PBEsol on HSE06 geometries predicts that a complex of a silicon vacancy and a carbon vacancy in 4H-SiC (4H polytype, charge -3, spin 1/2, on the hexagonal site of C and the quasi-cubic site of Si, about Cs symmetry, nucleus: C with 4 Si at 1.88 to 1.90 Å, 1.9 Å from the atom with the most spin, mean of 2 alike) has an isotropic ¹³C hyperfine coupling constant of 10.1 MHz, a ¹³C anisotropic hyperfine parameter b (A∥ = a + 2b) of 2.98 MHz and an atomic spin population (Voronoi partitioning) of 0.035 electrons.
r²SCAN on HSE06 geometries predicts that a complex of interstitial hydrogen and a substitutional nitrogen atom in C in Fd$\bar{3}$m (charge +1, spin 1/2, about C3v symmetry, nucleus: C with 4 C at 1.51 to 1.55 Å, 4.3 Å from the atom with the most spin, mean of 3 alike) (remark: in a test radical the isotropic part was over 25% off the all-electron value) has an isotropic ¹³C hyperfine coupling constant of 5.59 MHz and a ¹³C anisotropic hyperfine parameter b (A∥ = a + 2b) of 0.81 MHz.